First-principles data

Compound, Case, Method, Remark, Result
amorphous SiO2 with 4.1 OH per nm², "(cyclopentadienyl)tris(dimethylamido)hafnium adsorbed on a full inhibitor layer of 2,2,6,6-tetramethyl-3,5-heptanedione (enol) (bound by Hthd + OH* → C11H19O2* + H2O; 1.4 per nm²), less one molecule per cell,, 1.45 nm² cell", transition-state theory on ωB97M-V//r2SCAN+rVV10, not checked against measurements; one patch of a glass that a learned potential made; the slab has a lower form; with estimated vibrations, Arrhenius activation energy of molecular desorption at 250 °C 1.02 eV; decadic logarithm of the molecular desorption rate constant in s⁻¹ at 150 °C 7.0; decadic logarithm of the molecular desorption rate constant in s⁻¹ at 250 °C 9.3; decadic logarithm of the molecular desorption rate constant in s⁻¹ at 350 °C 10.9
"amorphous Si3N4, surface groups: 4.3 NH2/nm² + 4.3 NH/nm²", "WCl5 adsorbed on a full inhibitor layer of acetic acid (bound by AcOH + NH2* → C2H3O2* + NH3; 4.3 per nm²), 1.16 nm² supercell", transition-state theory on HSE06-D3(BJ)//r2SCAN+rVV10, not checked against measurements; one patch of a glass that a learned potential made; the slab has a lower form; with estimated vibrations, Arrhenius activation energy of molecular desorption at 400 °C 0.96 eV; decadic logarithm of the molecular desorption rate constant in s⁻¹ at 250 °C 8.2; decadic logarithm of the molecular desorption rate constant in s⁻¹ at 400 °C 10.3; decadic logarithm of the molecular desorption rate constant in s⁻¹ at 550 °C 11.6
bare W(110), "trimethylaluminium adsorbed on a full inhibitor layer of acetic acid (bound by AcOH → C2H3O2* + ½ H2; 7.4 per nm²), 1.48 nm² cell", transition-state theory on rev-vdW-DF2//r2SCAN+rVV10, not checked against measurements; with estimated vibrations, Arrhenius activation energy of molecular desorption at 250 °C 1.08 eV; decadic logarithm of the molecular desorption rate constant in s⁻¹ at 150 °C 6.4; decadic logarithm of the molecular desorption rate constant in s⁻¹ at 250 °C 8.9; decadic logarithm of the molecular desorption rate constant in s⁻¹ at 350 °C 10.5
amorphous HfO2 with 6.7 OH per nm², "HfCl4 adsorbed on a full inhibitor layer of pyrrole (bound by pyrrole + OH* → C4H4N* + H2O; 3.3 per nm²), 1.19 nm² cell", transition-state theory on rev-vdW-DF2//r2SCAN+rVV10, not checked against measurements; one patch of a glass that a learned potential made; with estimated vibrations, Arrhenius activation energy of molecular desorption at 250 °C 0.78 eV; decadic logarithm of the molecular desorption rate constant in s⁻¹ at 150 °C 8.8; decadic logarithm of the molecular desorption rate constant in s⁻¹ at 250 °C 10.6; decadic logarithm of the molecular desorption rate constant in s⁻¹ at 350 °C 11.8
clean (0001) facet of Ru, "HfCl4 adsorbed on a full inhibitor layer of pentanenitrile (bound by BuCN → C5H8N* + ½ H2; 2.5 per nm²), 1.57 nm² supercell", transition-state theory on optB88-vdW//r2SCAN+rVV10, "not checked against measurements; the inhibitors move aside, over an unknown barrier; with estimated vibrations", Arrhenius activation energy of molecular desorption at 250 °C 2.10 eV; decadic logarithm of the molecular desorption rate constant in s⁻¹ at 150 °C -7.4; decadic logarithm of the molecular desorption rate constant in s⁻¹ at 250 °C -2.6; decadic logarithm of the molecular desorption rate constant in s⁻¹ at 350 °C 0.6
amorphous Al2O3 with 7.2 OH/nm², "dimethylbis(methylcyclopentadienyl)hafnium adsorbed, 2.22 nm² supercell", transition-state theory on rev-vdW-DF2//r2SCAN+rVV10, not checked against measurements; includes a surface proton's move; one patch of a glass that a learned potential made; the slab has a lower form, Arrhenius activation energy of molecular desorption at 250 °C 0.81 eV; decadic logarithm of the molecular desorption rate constant in s⁻¹ at 150 °C 8.3; decadic logarithm of the molecular desorption rate constant in s⁻¹ at 250 °C 10.2; decadic logarithm of the molecular desorption rate constant in s⁻¹ at 350 °C 11.4; decadic logarithm of the molecular desorption rate constant in s⁻¹ at 450 °C 12.3